DFT results

crystal, symmetry, case, theory, remark, frequency of the lowest Γ-point optical mode (negative values denote imaginary frequencies) [cm-1]
Sr₂CdOsO₆, "Fm-3m, cubic", -, MACE-MPA-0 (machine-learned potential), -, -188.8
NiCo₂PtAl₂, "P-4m2, tetragonal", -, SevenNet-0 (machine-learned potential), doubtful: it relaxed to a cell whose proportions differ from the given one's by over 8%, -75.68
MgGePSb, "R3m, rhombohedral", -, PET-OMAD-S (machine-learned potential), -, 50.23
Cd₂Hg₂S₃Te, "P3m1, trigonal", -, GGA-PBE, -, 20.74
cubic titanium carbide, -, +3% (111) biaxial strain, GGA-PBE, -, 438.7
Tl2BiAsSnS6, P3, -, MACE-MPA-0 (machine-learned potential), -, 29.92
Nb₃VC₄, "Pm-3m, cubic", -, SevenNet-0 (machine-learned potential), -, 70.77
K₂PdAs₂, "Cmcm, orthorhombic", -, PET-OMat-S (machine-learned potential), -, 46.26